Simulation summary

Crystal	Space group	System	Theory	Remark	Result
InIr2B	Cmcm	-	rSCAN	-	DOS near E_F (about ±0.2 eV) 0.279 states/eV per atom
WUN4	P4/mmm	(001)-plane biaxial strain: +1.5%	HSE06	-	DOS near E_F (about ±0.2 eV) 0.137 states/eV per atom; strain energy 11.19 meV per atom; average in-plane stress (tensile positive) 10.94 GPa
Ti4W5	P-3m1	+2% biaxial strain in the (10-10) plane, other dimensions held	HSE06	-	DOS near E_F (about ±0.2 eV) 0.919 states/eV per atom; strain energy 17.15 meV per atom; average in-plane stress (tensile positive) 8.218 GPa
AlCu3S4	I-42m	-	HSE06	doubtful: the average over energy may be far from the value at the Fermi level itself, and can even change the other way	DOS near E_F (about ±0.2 eV) 0.550 states/eV per atom
TiZr3C2Ge2	P3m1	-	HISS+SOC	-	DOS near E_F (about ±0.2 eV) 0.274 states/eV per atom
Al2PtW4Nb	Pm	-	PBEsol	-	DOS near E_F (about ±0.2 eV) 0.574 states/eV per atom
PbPtNb	P-62m	-	PBEsol	-	DOS near E_F (about ±0.2 eV) 1.001 states/eV per atom
Sc2Ni2Zn	Immm	-1.5% biaxial strain in the (010) plane	PBEsol	-	DOS near E_F (about ±0.2 eV) 0.648 states/eV per atom; strain energy 4.564 meV per atom; average in-plane stress (tensile positive) -3.019 GPa